Calculated properties

[r²SCAN+rVV10] Ga₇AlSb₈ (F4̄3m, No. 216), T = 600 K: median mean free path (MFP) of heat-conducting phonons = 280 nm, median phonon group velocity (heat-carrying modes) = 2.3 km/s, median relaxation time of heat-carrying phonons = 160 ps